Simulation summary

Within DFT (r2SCAN), the (11-20) surface of BaSrCaMgSi2O8 in P3m1 is found to have a surface energy per unit area of 1.08 J/m². Within DFT (r2SCAN), a (110)-oriented surface of monoclinic AlCu3SiSe5 in Cc is found to have a surface energy per unit area of 0.39 J/m². A (110)-oriented surface of monoclinic GaBeSiN3 in Cc was studied in DFT (r2SCAN) (remark: may be polar), where its surface energy per unit area equals 2.28 J/m². A (110)-oriented surface of cubic ZnCa3O in Pm-3m was studied in DFT (PBEsol), where its surface energy per unit area equals 0.71 J/m². A (011)-oriented surface of orthorhombic WSi2 in Cccm was studied in DFT (r2SCAN), where its surface energy per unit area equals 2.12 J/m². Within DFT (r2SCAN), a (031)-oriented surface of orthorhombic NbTaCd2O7 in Imma is found to have a surface energy per unit area of 1.27 J/m². Within DFT (r2SCAN), a (110)-oriented surface of tetragonal Zn3Si2P2Se4 in I-42d is found to have a surface energy per unit area of 0.72 J/m². Within r2SCAN+rVV10, the (10-10) surface of TeSe3 in P3121 is found to have a surface energy per unit area of 0.20 J/m².